Simulation summary

crystal	case	functional	remark	result
breaking of the Si-O bond in a cluster model of SiO2, Si(OH)F2-OSiH3, on reaction with H3PO4 in the aqueous phase	3 additional explicit water molecules, 1 M etchant, associative mechanism	DLPNO-CCSD(T)/CBS//B3LYP-D4 plus ωB97M-V/SMD solvation	this method missed its lab check	relative Gibbs energy of intermediate 1 (adduct, 25 °C, separated reactants = 0) 31.4 kJ/mol; Gibbs free energy change from the separated reactants to the product complex at 25 °C 34.7 kJ/mol
aqueous-phase rupture of the W–O linkage in WO2(OH)-OWO2OH, a cluster mimicking WO3, by HF2⁻ in the presence of NH4⁺	3 more waters included explicitly, 1 mol dm⁻³ etchant with its components already associated, metal first takes up the new ligand	PBE0-D3(BJ)/SMD//B3LYP-D4	this method missed its lab check; includes the metal's uptake of water; the metal may hold too few waters; forms with a further bridge, which can be much lower, were left out	relative Gibbs energy of intermediate 1 (bond intact, new group other than H2O on the metal center, 25 °C, separated reactants = 0) -55.5 kJ/mol; relative Gibbs energy ΔG of INT2 (bond uncleaved, incoming non-water group bound to the metal, 25 °C, separated reactants as zero) -83.1 kJ/mol; Gibbs free energy change from the separated reactants to the product complex at 25 °C -47.4 kJ/mol
Si–Si bond rupture by NH3 in an aqueous medium for silicon modeled as SiH3-SiH3	direct mechanism with no adduct intermediate, 3 additional explicit waters, etchant concentration 1 mol/L	PBE0-D3(BJ)/SMD//B3LYP-D4	this method missed its lab check	ΔG_INT1 vs. separate reactants (broken bond, new group on the central atom, 25 °C) 130.7 kJ/mol; relative free energy of the bond-cleaved second intermediate bearing a new group on its center (25 °C, sum of isolated reactants set to zero) 112.6 kJ/mol; free energy of the third transition state (2 hydrogen transfers) relative to the isolated reactants at 25 °C 108.2 kJ/mol
the aqueous oxidation of the Ge-Si bond of Ge(SiH3)(OH)2-SiH3 (a cluster model of SiGe) by H2O2	6 further explicit waters, etchant at 1 mol/L, multistep oxidation	ωB97M-V/C-PCM//B3LYP-D4	this method missed its lab check	Gibbs free energy of the first intermediate (bond intact) relative to the separated reactants at 25 °C 86.5 kJ/mol; ΔG_rel of the 2nd intermediate vs. free reactants (uncleaved bond), 25 °C 35.3 kJ/mol; Gibbs free energy of INT3 relative to separated reactants (bond broken, nothing in its place, 25 °C) 22.3 kJ/mol; Gibbs energy of the fourth transition state relative to the separated reactants (Ge-O forms, O-O breaks and 2 H transfers, 25 °C) 70.0 kJ/mol